## L11 PtCu (R-3m)
r2SCAN meta-GGA results
Fermi velocity averaged over the Fermi surface: 7.963 10⁵ m/s